Simulation summary

| Crystal | Space group | Functional | K_0 [GPa] |
|---|---|---|---|
| LiCuGa2Te4 | I-4, No. 82 | r²SCAN+rVV10 | 44 |